Computed values

* hydrogen-passivated (2×1) reconstruction of the silicon (001) surface, outside the reaction site, reaction Ge2H6(g) → Ge2H5* + H* (dissociative adsorption) at the two atoms of one dimer (bare Si and bare Si), 2.36 nm² surface cell: transition-state theory on HSE06-D3(BJ)//r2SCAN+rVV10 with a ωB97M-V cluster correction (remark: r2SCAN+rVV10 missed its lab check on barriers) log10 of the rate in s⁻¹ per unoccupied site for gas-phase reactant at 1 Torr crossing the barrier at 400 °C 2.8, log10 of the rate in s⁻¹ per unoccupied site for gas-phase reactant at 1 Torr crossing the barrier at 600 °C 2.5, log10 of the rate in s⁻¹ per unoccupied site for gas-phase reactant at 1 Torr crossing the barrier at 800 °C 2.4, log10 of the rate in s⁻¹ per unoccupied site for gas-phase reactant at 1 Torr crossing the barrier at 1000 °C 2.3, log10 k (s⁻¹) for barrier crossing from the adsorbed state, 400 °C 9.8, log10 k (s⁻¹) for barrier crossing from the adsorbed state, 600 °C 10.4
* otherwise H-covered Si(001)-(2×1) with SB steps (rebonded), reaction SiHCl3(g) → SiHCl2* + Cl* (dissociative adsorption) at two neighbouring rebonded atoms at a step's foot (bare Ge and bare Ge), 4.73 nm² surface cell: transition-state theory on r2SCAN+rVV10 (remark: this method missed its lab check on barriers) log10 of the rate in s⁻¹ per unoccupied site for gas-phase reactant at 1 Torr crossing the barrier at 400 °C 1.7, log10 of the rate in s⁻¹ per unoccupied site for gas-phase reactant at 1 Torr crossing the barrier at 600 °C 1.7, log10 of the rate in s⁻¹ per unoccupied site for gas-phase reactant at 1 Torr crossing the barrier at 800 °C 1.7, log10 of the rate in s⁻¹ per unoccupied site for gas-phase reactant at 1 Torr crossing the barrier at 1000 °C 1.8, log10 k (s⁻¹) for barrier crossing from the adsorbed state, 400 °C 10.0, log10 k (s⁻¹) for barrier crossing from the adsorbed state, 600 °C 10.5
* SiO<sub>2</sub>(0001) (α-quartz, 9.7 geminal SiOH/nm²), etch step (*O)2Si(OH)2 + H2O(g) → (*O)Si(OH)3 + *OH (H2O breaking the Si-O back bond, with a neighbouring group of the surface as the proton's relay), 1.44 nm² surface cell: transition-state theory on HSE06-D3(BJ)//r2SCAN+rVV10 (remark: r2SCAN+rVV10 missed its lab check on barriers; a higher saddle may lie on the way) log10 of the forward rate per vacant site (s⁻¹) from the gas at a reactant partial pressure of 1 Torr and 25 °C -24.3, log10 of the forward rate per vacant site (s⁻¹) from the gas at a reactant partial pressure of 1 Torr and 250 °C -13.3, log10 of the forward rate per vacant site (s⁻¹) from the gas at a reactant partial pressure of 1 Torr and 600 °C -7.4, log₁₀ of the surface reaction rate constant k (s⁻¹) from the adsorbed state at 25 °C -21.9, log₁₀ of the surface reaction rate constant k (s⁻¹) from the adsorbed state at 250 °C -7.6, log₁₀ of the surface reaction rate constant k (s⁻¹) from the adsorbed state at 600 °C -0.1